{"compound": "bare TiN(100)", "system": "reaction Mo(MeCp)(CO)2(NO) → O* + C8H7MoNO2* (Mo(MeCp)(CO)2(NO) = dicarbonyl(methylcyclopentadienyl)(nitrosyl)molybdenum) at a full inhibitor layer of acetylacetone (enol) (bound by Hacac → C5H7O2* + ½ H2; 3.4 per nm²), 1.78 nm² cell, gas at 10 Pa", "method": "transition-state theory on optB88-vdW//r2SCAN+rVV10", "remark": "not checked against measurements; a product has no bond to the surface, and might desorb; its electronic state is in doubt; with estimated vibrations", "log10 of the rate constant of the reverse reaction in s⁻¹ at 250 °C": -10.0}